{"formula": "near-interface Si dangling bond with three O back-bonds at SiO₂/Si-strained Si₀.₇₅Ge₀.₂₅(001)", "case": "3.6 Å into the amorphous SiO2 from interface 2, total charge 0, reaction: Si-H + H2S → Si-SH + H2", "xc": "HISS", "remark": "one path at one site in one model; not checked against measurements", "forward activation energy [eV]": 2.03}
{"formula": "a C dangling bond (backed by three Si) near the interface of SiO2 on the polar faces of 4H-SiC", "case": "0.8 Å into the 4H-SiC from interface 2, the C face, (000-1), of 4H-SiC against SiO2, total charge 0, reaction: C-H → bare C + H in a nearby bond", "xc": "HSE06", "remark": "one path at one site in one model; this method missed its lab check", "forward activation energy [eV]": 3.76, "E_a,rev [eV]": 0.22, "energy difference between final and initial states, E_f − E_i [eV]": 3.54}